| Compound | Symmetry | System | Method | ΔE$_{hydrolysis}$ (to H$_{2}$S) [eV per H₂O] |
|---|---|---|---|---|
| SnS | Pnma | anion: S | HSE06+D3 | 0.42 |
| Zr$_{4}$BaS$_{8}$ | R-3m | anion: S | DFT-r2SCAN | -1.26 |
| CrBa$_{3}$S$_{5}$ | P6$_{3}$/mcm | anion: S | DFT-r2SCAN | -0.16 |